Computed values

Calculations on Mn₂CrF₆ (C2/m, #12) with r²SCAN+U yield a theoretical direct band gap of 2.01 eV. Calculations on ordered Cs₀.₅Li₀.₅H (P4/nmm, #129) with DFT (PBE) yield a ΔEf of -0.24 eV atom⁻¹. Calculations on Rb₂LiCuS₂ (P4̄m2, #115) with r2SCAN meta-GGA yield a ΔEf of -1.05 eV atom⁻¹. With r²SCAN+rVV10, we obtain for TlAgP₂S₆ (P3̄1c, #163) a density of 4.30 g cm⁻³, an E_hull (compound itself excluded from the hull) of 41 meV/atom and a cohesion energy of 3.39 eV atom⁻¹.